Computed values

transition-state theory on ωB97M-V//PBE0-D3(BJ) gives the gas-phase reaction BCl2(OMe) → BHCl2 + HCHO (remark: not checked against measurements) a base-10 logarithm of the high-pressure limiting rate constant (in s⁻¹) at 200 °C of -17.9, a base-10 logarithm of the high-pressure limiting rate constant (in s⁻¹) at 300 °C of -12.5 and a base-10 logarithm of the high-pressure limiting rate constant (in s⁻¹) at 400 °C of -8.6.